Calculated properties

A gallium dopant on a silicon site in hexagonal tungsten disilicide (1/18 substitution) was studied in AM05, where its theoretical gap between filled and empty levels equals 0.000 eV. Within r²SCAN0, neutral hydrogen in an interstitial position in Al5BP6 [#8] (36-site supercell) is found to have a theoretical gap between filled and empty levels of 2.306 eV, a net spin moment of the cell of 1 μB and a largest spin moment on one atom of 0.360 μB. A neutral Cu interstitial in SnSi2 [C2/m] (36-atom cell) was studied in PBE, where its theoretical gap between filled and empty levels equals 0.000 eV. An aluminum dopant on a germanium site (site 1 of 9) in Ge3Si [#1] (1/18 substitution) was studied in PBE, where its theoretical gap between filled and empty levels equals 0.000 eV. Within optB88-vdW, rock-salt InN [Fm-3m] is found to have a theoretical gap between filled and empty levels of 0.045 eV. An antimony dopant on a selenium site (site 3 of 5) in a sheet of Sn3SSe5 (1/15 substitution) was studied in HSE06, where its theoretical gap between filled and empty levels equals 0.088 eV and its largest spin moment on one atom equals 0.203 μB. The neutral germanium vacancy (site 5 of 6) in SnGe3 [#31] (32-site supercell) was studied in r²SCAN+D3(BJ)-ATM, where its theoretical gap between filled and empty levels equals 0.000 eV. BiSbSeTe2 [#160] was studied in PBE+D3, where its theoretical gap between filled and empty levels equals 0.089 eV. Within LDA, SnBiSbSe4 [#160] is found to have a theoretical gap between filled and empty levels of 0.150 eV. Within PW91, a neutral Si vacancy (site 6 of 6) in SnSi11 [P-4m2] (24-atom cell) is found to have a theoretical gap between filled and empty levels of 0.000 eV. Within HSE06, a phosphorus dopant on a sulfur site (next to 2 Mg and 2 Zn) in MgZn3S4 [#25] (biaxial ε_∥ = +3% on (001), 25% P) is found to have a theoretical gap between filled and empty levels of 0.000 eV. Within PBEsol, a gold dopant on a lead site (site 1 of 2) in Pb4SnSe5 [#12] (1/12 substitution) is found to have a theoretical gap between filled and empty levels of 0.000 eV. Neutral indium on the arsenic site (next to 4 In) in In2GaPAs2 [#156] (24-site supercell) was studied in MS2, where its theoretical gap between filled and empty levels equals 0.000 eV. V substituting for Hf (4-fold site) in Hf2SnSiO8 [I-4m2] (1 in 4) was studied in mBJ, where its theoretical gap between filled and empty levels equals 0.000 eV. A niobium dopant on a tungsten site in WMoO6 [#103] (1/4 substitution) was studied in PBE (remark: doubtful: the moment doesn't fit the electron count, so bands are partly filled on this k-mesh), where its theoretical gap between filled and empty levels equals 0.000 eV. A tantalum dopant on a tungsten site in tetragonal tungsten(VI) oxide [#130] (1/8 substitution) was studied in AM05, where its theoretical gap between filled and empty levels equals 0.000 eV. The neutral germanium vacancy (site 11 of 11) in Ge11Si [#1] (24-site supercell) was studied in GFN1-xTB (tight binding), where its theoretical gap between filled and empty levels equals 0.000 eV. A neutral Si-on-Ge antisite (next to 4 Si) in SnSi2CGe2 [P3m1] (24-atom cell) was studied in PBEsol, where its theoretical gap between filled and empty levels equals 0.000 eV. Within MS2, InGaPSb [#6] is found to have a theoretical gap between filled and empty levels of 0.000 eV. K4Ta2Sb2O11N [#6] (two solute atoms far from each other) was studied in B3LYP, where its theoretical gap between filled and empty levels equals 2.083 eV, its net spin moment of the cell equals 2 μB and its largest spin moment on one atom equals 0.641 μB. Within PBE, the neutral gallium vacancy (next to 2 As and 2 Sb) in InGa3Sb3As [#38] (32-site supercell) is found to have a theoretical gap between filled and empty levels of 0.000 eV. Within HSE06, a sulfur dopant on a phosphorus site (site 1 of 3) in Ga4Al2N3P3 [#156] (1/9 substitution) (remark: doubtful: the step to a band edge, which was taken from another method's bands, may not hold here) is found to have a theoretical gap between filled and empty levels of 0.000 eV. AgZn2InSe4 [#1] was studied in PBE, where its theoretical gap between filled and empty levels equals 0.000 eV. Within PBEsol, a selenium dopant on an arsenic site (site 1 of 2) in In4SbAs3 [#111] (biaxial ε_∥ = +3% on (001), 16.7% Se) is found to have a theoretical gap between filled and empty levels of 0.000 eV.